In4Se3S in Pm
functional: LDA
heat of formation: -0.5 eV/atom

Pd2Ni2SiGe3 in Pm
functional: PBE
remark: doubtful: it includes the strain energy of another functional's geometry
heat of formation: -0.4 eV/atom

Ba2BiNbO6 in I4/m
functional: r2SCAN
heat of formation: -2.7 eV/atom

GaIn5N6 in Cm
functional: PBEsol
remark: doubtful: it includes the strain energy of another functional's geometry
heat of formation: -0.1 eV/atom

SnGeO2 in P4/nmm
functional: rVV10
heat of formation: -1.3 eV/atom

K2As4S7 in C2/c
functional: PBEsol
heat of formation: -0.5 eV/atom

IrPtNi2Si4 in Pm
functional: LDA
remark: doubtful: it includes the strain energy of another functional's geometry
heat of formation: -0.7 eV/atom

SnGeSeTe, two-dimensional (2D) nanosheet
functional: WC
remark: doubtful: it includes the strain energy of another functional's geometry
heat of formation: -0.2 eV/atom